DFT (r2SCAN) gives Ba8Pt3Au2 (No. 12) a n(Ba 5p) per atom summed over filled states of 6.0, an occupied Ba 5p band center relative to the Fermi level of -14.25 eV, a n(Pt 5d) per atom summed over filled states of 9.5, an occupied Pt 5d band center relative to the Fermi level of -2.99 eV, a n(Au 5d) per atom summed over filled states of 9.9 and an occupied Au 5d band center relative to the Fermi level of -4.55 eV.
DFT (r2SCAN) gives LaAuZnIn (No. 216) a cell volume per atom of 23 Å3/atom.
DFT (r2SCAN) predicts that CsSc3F10 (No. 51) has a VB1–VB2 splitting of 0.00 eV.
r2SCAN+U gives ZnCoP2O7 (C2) a critical temperature for antiferromagnetic order of 5.2 K, a magnetic transition temperature (MFA) of 7.6 K, a Curie–Weiss temperature of -7.1 K, a bandwidth of the spin-wave dispersion of 1.3 meV, a highest magnon speed of 0.92 km/s and a slowest magnon speed of 0.22 km/s.